| compound | space group | case | functional | remark | result |
|---|---|---|---|---|---|
| amorphous Si₃N₄ with 4.3×10¹⁴ cm⁻² NH₂ and 4.3×10¹⁴ cm⁻² NH | - | reaction [C5H7O2]* + RuCpEt(CO)2 → [C5H7O2]Ru(C5H5)Et(CO)* + CO (RuCpEt(CO)2 = dicarbonyl(cyclopentadienyl)(ethyl)ruthenium) at a full inhibitor layer of acetylacetone (enol) (bound by Hacac + NH2* → C5H7O2* + NH3; 3.4 per nm²), less one molecule per cell,, cell footprint 1.16 nm² | ωB97M-V//r2SCAN+rVV10 | not checked against measurements; its edge-sharing tetrahedra may be unusually reactive; one patch of a glass that a learned potential made; the separated products may be too high; the slab has a lower form | E(separated products) − E(separated reactants) 0.80 eV |
| Rh | Fm3̄m, #225 | Sc_Rh at the (111) intrinsic stacking fault | r2SCAN meta-GGA | this method missed its lab check | Δγ per 1% of sites (dilute random solution estimate) -18.3 mJ/m² |
| a-InGaZnO₄ (low density, 4.75 g/cc) | - | O atom (neighbours In at 2.08 Å (which has 4 O), In at 2.10 Å (5 O), In at 2.23 Å (5 O), In at 2.56 Å (6 O)), sample 1, generated by quenching, no defect introduced, smeared by 1 eV, energy axis anchored to the peak position measured for ZnO | LAK with a full core hole on r2SCAN geometries | such values missed their lab check; a learned potential made the glass | rising-edge energy at 0.25 Mb in the O K-edge absorption spectrum 531.35 eV; E_centroid (O K-edge XAS, 528–548 eV) 538.28 eV; position of the 1st of 4 absorption peaks at the O K edge 532.6 eV; energy of the 2nd of 4 peaks in the O K-edge XANES 538.4 eV; energy of the 3rd of 4 absorption maxima at the oxygen K edge 541.0 eV; position of the 4th of 4 absorption peaks at the O K edge 546.0 eV |
| the reaction TiBr* + H* → Ti* + HBr* on Si-terminated C54-TiSi2(111) | - | - | r2SCAN+rVV10//rev-vdW-DF2 | the same calculation in rev-vdW-DF2 missed its lab check; the top lies below the separated reactants or products | activation barrier with respect to the separately adsorbed reactants 2.23 eV |